With rev-vdW-DF2, we obtain for 2H-niobium ditelluride a crystallographic density D_x of 7.36 g/cm³, an energy relative to competing phases of 19 meV per atom and a density of states at the Fermi energy of 0.90 per eV per atom. Experimentally, NbTe2 (C2/m) has a density of 7.62 g/cm³.
Calculations on the (20-3) surface of K15Sc7Ir8O30 (Cm) with r²SCAN (remark: may be polar) yield a surface energy γ of 0.83 J/m2.
Calculations on BaAl2C2 (Amm2, No. 38) with r²SCAN yield a total magnetic moment per atom of 0.00 Bohr magnetons per atom.
With r²SCAN, we obtain for IrAlSi (Amm2, No. 38) a crystallographic density D_x of 9.46 g/cm³, an energy relative to competing phases of 79 meV per atom, a cohesive energy of 5.78 eV per atom and a density of states at the Fermi energy of 0.26 per eV per atom.
With r2SCAN+U, we obtain for scandium molybdate (Pbcn, No. 60) a crystallographic density D_x of 3.06 g/cm³ and an energy relative to competing phases of -63 meV per atom.
With HSE, we obtain for Al7IrW12O48 (P1, No. 1) a calculated E_gap of 1.68 eV.
With revTPSS, we obtain for Ca2HgGa (Pmc21, No. 26) a crystallographic density D_x of 5.47 g/cm³ and a density of states at the Fermi energy of 0.58 per eV per atom.
Calculations on Sc12ReCo2Si2Sb (Immm) with r²SCAN yield a ΔH_f of -0.48 eV per atom.